r²SCAN molecular dynamics predicts that the recoil ejection of Cl from the surface of initially bare cubic TaN(100), then modified (added Cl: 5.2 per nm²) (kick along the outward normal to the Cl atom, which has 1 Cl-Ta bond to the surface and is outermost, 0.77 nm² cell at 0 K) (remark: not checked against measurements; the fragment may still share charge with the slab where its flight was stopped; r2SCAN probably overstates the slab's magnetism; from the kinematics of one elastic head-on hit from behind, so not a sputtering threshold) has a minimum He ion energy to give the threshold recoil of 11.9 eV, a minimum Ne ion energy to give the threshold recoil of 4.68 eV, a minimum Ar ion energy to give the threshold recoil of 4.34 eV, a minimum Kr ion energy to give the threshold recoil of 5.18 eV, a minimum Xe ion energy to give the threshold recoil of 6.47 eV and a minimum electron energy to give the threshold recoil of 65.7 keV.
r²SCAN+rVV10 predicts that a single Na adatom on Au(100) (remark: this method missed its lab check on metal adatoms) has an adsorption energy from the free atom (negative if bound) of -2.609 eV.
HSE06 ΔSCF on r²SCAN+rVV10 geometries predicts that an O atom (in CO2; bonded to C) of reacted CO2 (inserted into a surface Si-Si bond) on fluorine-passivated Si(100)-2×1 surface with a single F on every dimer atom (coverage 0.85 per nm²) (remark: other products may be lower; less sure, as electrons probably drifted into a level that the hole pulls down) has a core-level O 1s binding energy (from the vacuum level of the adsorbate-free surface, calibrated to one measured line) of 537.30 eV.
r²SCAN+rVV10//rev-vdW-DF2 gives CHC adsorbed on Rh(100) (1.16 nm² cell) a mean formation energy per adsorbate (0.9 per nm², against CH4(g) and H2(g)) of 1.89 eV, a mean formation energy per adsorbate (3.4 per nm², against CH4(g) and H2(g)) of 1.92 eV, a mean formation energy per adsorbate (5.2 per nm², against CH4(g) and H2(g)) of 2.01 eV, a mean formation energy per adsorbate (6.9 per nm², against CH4(g) and H2(g)) of 2.09 eV, a mean formation energy per adsorbate (7.7 per nm², against CH4(g) and H2(g)) of 2.40 eV and a mean formation energy per adsorbate (8.6 per nm², against CH4(g) and H2(g)) of 2.68 eV.
PBEsol on r²SCAN+rVV10 geometries predicts that an unsupported (100) nanosheet comprising 6 cationic layers of orthorhombic Pca21-ZrO₂ (polar axis c, 1×2 cell, bare, doped with 1 Sn for Zr per 51 Å² cell, dopants in the second cation layer) (remark: the same calculation in r2SCAN+rVV10 missed its lab check; the doped film is only metastable with the dopants in the middle) has a segregation energy from the film's middle (negative if favorable) of -0.070 eV per Sn.
r2SCAN meta-GGA gives an O atom (neighbours Zn at 2.18 Å (which has 5 O), In at 2.18 Å (5 O), In at 2.19 Å (6 O), In at 2.41 Å (5 O); 3.36 Å from the defect) at an O vacancy with one H 2.8 Å away (charge -1; as H on metal; the missing O was bonded to 3 In and 1 Ga; the metals nearest to the vacant site are Ga at 1.4 Å, In at 2.0 Å, In at 2.5 Å, In at 3.6 Å and Ga at 3.9 Å) in amorphous In-Ga-Zn oxide (In:Ga:Zn = 3:1:1) (remark: such values missed their lab check; a learned potential made the glass; metals trap two of the electrons, and in HSE06 such forms are almost never as stable as charge +1) a quadrupole coupling C_Q of ¹⁷O of -2.88 MHz and a field-gradient asymmetry η of 0.21.
PBEsol on r²SCAN geometries predicts that vacancy-mediated migration of osmium in hexagonal hafnium (space group P6₃/mmc, hexagonal) (on Hf's site, paired with a vacancy of Hf) (remark: the same calculation in r2SCAN missed its lab check on differences between solutes) has an activation energy of diffusion with equilibrium vacancies of 3.19 eV and an activation energy of diffusion at a fixed vacancy concentration of 0.84 eV.
r²SCAN+rVV10 gives a surface Si atom (bonded to H and 3 N; 0.2 Å below the adsorbate-free surface's top heavy atom; Si-N 1.64 to 1.79 Å; one of 2 alike) beside reacted trisilylamine (split into H6NSi3 (on N and Si) and 3 × H (on Si)) on pristine (0001) facet of β-phase Si₃N₄ (coverage 0.67 per nm²) (remark: the surface is metastable, as it has a lower form; other products may be lower) a bond length Si-H of 1.48 Å.
RPBE on rescaled r²SCAN geometries gives C at a vacancy trap on the Si sublattice of orthorhombic nickel monosilicide (space group Pnma, orthorhombic) (C next to 5 Ni) (remark: not checked against measurements) a binding energy of interstitial C to the vacancy (positive if they attract, without zero-point energy) of 1.27 eV and a binding energy of interstitial C to the vacancy (positive if they attract, with zero-point energy from r2SCAN) of 1.31 eV.
RPBE on r²SCAN geometries predicts that molybdenum impurity atoms dissolved in cubic ruthenium monosilicide (space group Pm3̄m, cubic) (rich limits set by the pure elements or spontaneous vacancies, ignoring other compounds) (remark: the same calculation in r2SCAN missed its lab check; may not be converged with the cell's size; this route is in doubt) has an equilibrium activation energy of diffusion by Ru vacancies, from its most stable site (Ru-rich) of 4.44 eV and an equilibrium activation energy of diffusion by Ru vacancies, from its most stable site (Si-rich) of 3.97 eV.
rev-vdW-DF2 gives the band of the antisymmetric C-H stretch of CH3 bonded to three Ru (2 modes per cell) at the reacting site after the step InMe3 → InMe2* + Me* on clean Ru(0001) (1.0 nm² cell) (remark: such values missed their lab check in r2SCAN+rVV10; the product may have lower forms) a harmonic wavenumber (intensity-weighted mean) of 2761 cm-1.
DFT (PBEsol) gives Pca2₁ ZrO₂ with 6.25% Sr on cation sites, compensated by vacancies on 3.12% of O sites ((001) film at +2% biaxial strain, one quasi-random Zr30Sr2O62 cell, lowest unconstrained path found for polarization reversal in 32 formula units) (remark: not checked against measurements) a switching barrier of 28.9 meV per formula unit.
rev-vdW-DF2//r²SCAN+rVV10 predicts that the reaction OH* + aniline → NHPh* + H2O (surface group's replacement) on amorphous InGaZnO4 with 6.9 OH per nm² (1.16 nm² cell) (remark: not checked against measurements; a higher saddle may lie on the way; one patch of a glass that a learned potential made; other bonds change too; the barrier may be largely the molecule's release from another site; the path ends above the lowest product, and the step's own rise may be far lower) has an overall barrier (largest rise from any state to a later one, desorption included) of 1.37 eV.
r2SCAN meta-GGA predicts that a Ga atom (bonded to 4 O; 2.66 Å from the defect) at an O vacancy holding two H (charge 0; as two H on metals; the missing O was bonded to 3 Ga; nearest metals Ga at 1.9 Å, Ga at 2.2 Å, Ga at 2.6 Å, Ga at 2.7 Å and Ga at 2.9 Å) in non-crystalline Ga₂O₃ (remark: not checked against measurements; a learned potential made the glass; with the core hole its sign may differ) has an initial-state Ga 1s binding-energy shift (relative to its element's mean in the defect-free film) of 0.43 eV and an initial-state Ga 1s binding-energy shift (relative to the same atom without the defect) of 0.22 eV.
optB88-vdW//rev-vdW-DF2 gives the transfer of one hydrogen atom from H₂O₂* to the surface, leaving OOH*, on Mo(110) initially covered with 2.3 EtCp groups/nm² (1.75 nm² cell) (remark: the same calculation in rev-vdW-DF2 missed its lab check on clean surfaces' barriers; any barrier to entering the layer is left out; only an estimate, as no saddle converged; the top lies below the separated reactants or products) an energy of the transition state relative to the gas-phase reactant of -0.59 eV.
HISS gives a pair made of a phosphorus-on-silicon substitution and a magnesium-on-silicon substitution (P_Si–Mg_Si) in low quartz (silicon dioxide) (net spin 1 μB at charge 0 and 0 μB at charge -1) (remark: such values missed their lab check) a relaxation energy (charge 0, from the geometry of charge -1) of 1.33 eV, a Huang Rhys factor (charge 0, from the geometry of charge -1) of 32, an effective phonon energy (charge 0, along the 0/-1 configuration coordinate) of 35 meV, a relaxation energy (charge -1, from the geometry of charge 0) of 1.69 eV, a Huang Rhys factor (charge -1, from the geometry of charge 0) of 35 and an effective phonon energy (charge -1, along the 0/-1 configuration coordinate) of 42 meV.
HSE06 ΔSCF on r²SCAN geometries predicts that an In atom (neighbours O at 2.10, 2.13, 2.14 and 2.18 Å; H at 1.92 Å; nearest metal In at 3.16 Å; 1.92 Å from the defect) at an O vacancy holding one H (charge +1; as H on metal; the missing O was bonded to 3 In and 1 Zn; nearest metals In at 2.2 Å, In at 2.3 Å, Zn at 2.5 Å, In at 2.6 Å and Ga at 3.3 Å) in In-Ga-Zn oxide (amorphous, 4:1:1 metal atomic ratio) (remark: not checked against measurements; a learned potential made the glass; without the cell's charged background, about 0.2 eV higher per unit of positive charge) has a core-level In 3d binding-energy shift (relative to its element's mean in the defect-free film) of 0.36 eV.
PW6B95-D3(BJ)//ωB97X-D3(BJ) predicts that the gas-phase ligand exchange ScH2Cl + SiH4 → ScH3 + SiH3Cl (remark: not checked against measurements) has a reaction enthalpy at 298 K of 147.4 kJ/mol.
PBE0-D3(BJ)//ωB97X-D3(BJ) gives the product-side complex in the gas-phase protolytic ligand exchange Rh(CH₂CHCH₂)(CO)₂ + PH₃ → Rh(PH₂)(CO)₂ + CH₃CHCH₂ (singlet) (remark: not checked against measurements) an enthalpy at 298 K relative to the separated reactants of -44.7 kJ/mol.
HSE06 on r²SCAN geometries predicts that an O atom (neighbours In at 2.03 Å (which has 4 O), In at 2.18 Å (5 O), In at 2.20 Å (5 O); 2.93 Å from the defect) at an O vacancy (charge +1; the missing O was bonded to 2 In and 1 Ga; nearest metals Ga at 1.7 Å, In at 2.3 Å, In at 2.4 Å, In at 3.1 Å and Ga at 3.5 Å) in a-In-Ga-O (cation ratio In:Ga = 3:1) (remark: not checked against measurements; a learned potential made the glass; this form is never the stable one in HSE06) has an isotropic ¹⁷O hyperfine coupling of -36.5 MHz, a principal ¹⁷O hyperfine value (smallest in size) of -25.4 MHz, a principal ¹⁷O hyperfine value (middle in size) of -26.3 MHz and a principal ¹⁷O hyperfine value (largest in size) of -57.7 MHz.
DD-PBE0 on HSE06 geometries gives a pair made of a nitrogen-on-oxygen antisite defect and a boron-on-silicon substitution (N_O–B_Si) in sinoite (disilicon dinitride oxide) (charge +1, spin 1/2, about C1 symmetry, nucleus: N with 1 N at 1.53 Å and 1 Si at 1.75 Å, part of the defect and with the most spin) an isotropic ¹⁴N hyperfine coupling a of 22.7 MHz, an axial ¹⁴N hyperfine coupling b (A∥ = a + 2b) of 42.8 MHz, a quadrupole coupling eQVzz/h of ¹⁴N of -6.40 MHz and a net spin on the atom (in its Voronoi cell) of 0.863 electrons.
HSE06-D3(BJ)//r²SCAN+rVV10 gives the reaction Cr(CO)6 → Cr(CO)5* + CO (neutral ligand's displacement) on hydroxylated monoclinic HfO2(-111), with 2.3 terminal OH and 2.3 bridging OH per nm² (1.31 nm² cell) (remark: not checked against measurements; the barrier may be largely the molecule's release from another site) a transition-state energy (relative to the separated reactants) of 0.64 eV and a reverse barrier (from the adsorbed products) of 1.16 eV.
RPBE//r²SCAN+rVV10 gives the reaction AlMe3 → AlMe2* + Me* (dissociative adsorption) on clean Ti(0001) (1.19 nm² cell) (remark: r2SCAN+rVV10 missed its lab check on barriers; its electronic state is in doubt; other bonds change too; r2SCAN+rVV10's magnetism here may be an artefact) a reverse barrier of 1.41 eV.
HSE06 on r²SCAN geometries gives a Zn atom (bonded to 5 O at 2.02 to 2.17 Å) in amorphous In-Ga-Zn oxide (In:Ga:Zn = 5:1:3) (defect-free, quenched sample 6) (remark: such values missed their lab check; a learned potential made the glass) a quadrupole coupling C_Q of ⁶⁷Zn of 15.2 MHz.
optB86b-vdW on r²SCAN geometries gives vacancy-mediated migration of manganese in tetragonal molybdenum disilicide (space group I4/mmm, tetragonal) (on Mo's site, paired with a vacancy of Mo) (remark: the same calculation in r2SCAN missed its lab check; may not be converged with the cell's size; an upper bound; a lower path may be missing) an activation energy of diffusion at a fixed vacancy concentration of 5.74 eV.
DFT (PBEsol) gives randomly distributed C interstitials in cubic cobalt disilicide (space group Fm3̄m, cubic) (12.1 per 100 lattice sites, begun on the site that a DFT search chose, begun with parallel moments) (remark: the interstitials may not be on their most stable site; many defects may have changed form on relaxing; some light atoms bonded to each other; not fully relaxed) a shortest distance from C to the nearest C of 1.45 Å, a shortest distance from C to the nearest Co of 1.73 Å, a shortest distance from C to the nearest Si of 1.75 Å, a shortest distance from Co to the nearest Co of 2.71 Å, a shortest distance from Co to the nearest Si of 2.12 Å and a shortest distance from Si to the nearest Si of 2.34 Å.
ωB97X-D3(BJ) gives gaseous Nb(CH3NCH2)(N(CH3)2)4 a dipole moment of 3.28 D.
HSE06 hybrid DFT predicts that extra F atom at an interstitial site near the amorphous Al₂O₃/amorphous InGaZnO₄ interface (0.2 Å into the amorphous Al2O3 from interface 1, bonded to 2 Al at charge +1, bonded to 3 Al at charge -1) (remark: one site in one model; the defect moves or rebonds away from this site) has a net spin moment (charge state +1) of 0.00 μB, a length of the F atom's shortest bond, to Al (charge state +1) of 1.742 Å and an intrinsic atomic orbital (IAO) charge of the F atom (charge state +1) of -0.48 e.
PW6B95-D3(BJ)//ωB97X-D3(BJ) gives the gas-phase adduct of Mo(NH₂)₂Cl₃ with NH₃ preceding protonolysis to Mo(NH₂)₃Cl₂ and HCl (doublet) (remark: not checked against measurements) an enthalpy at 298 K relative to the separated reactants of -83.3 kJ/mol.
PBEsol ΔSCF on r²SCAN geometries predicts that a pair made of a selenium-on-phosphorus substitution and a beryllium-on-indium substitution (Se_P–Be_In) in indium(III) phosphide (charge 0, atom: Se with 1 Be at 2.47 Å and 3 In at 2.71 Å, part of the defect) (remark: such values missed their lab check, which had only other elements; one k-point can split like atoms by about 0.3 eV) has a core-level Se 3d binding-energy shift (relative to Se on P's site at charge +1) of -0.29 eV.
HSE06-D3(BJ)//r²SCAN+rVV10 gives the reaction O-H* + (O)2Zr(NEtMe)2* → (O)3Zr(NEtMe)* + HNEtMe (later ligand exchange; following O-H* + Zr(NEtMe)4 → O-Zr(NEtMe)3* + HNEtMe and then O-H* + O-Zr(NEtMe)3* → (O)2Zr(NEtMe)2* + HNEtMe; the grafted Zr is bonded to four O of the surface) on hydroxylated monoclinic ZrO₂(1̄11) surface bearing 4.5 bridging OH per nm² (1.33 nm² cell) (remark: may be largely strain) a calculated gap of the thin slab with its surface states (after the step, with any gaseous product gone) of 4.20 eV, a highest occupied level of the slab (after the step, with any gaseous product gone, relative to vacuum) of -5.76 eV and a lowest unoccupied level of the slab (after the step, with any gaseous product gone, relative to vacuum) of -1.56 eV.
transition-state theory on PBEsol with r²SCAN+rVV10's prefactor gives an isolated Ag atom adsorbed at the B-type ledge of Ir(111) (triangular microfacet geometry) (remark: the same calculation in r2SCAN+rVV10 missed its lab check on barriers; only a scale, as the barrier is under 3 kT) a rate per path of hopping on the terrace (250 °C) of 9.6e+10 s⁻¹ and a rate per path of hopping on the terrace (400 °C) of 1.7e+11 s⁻¹.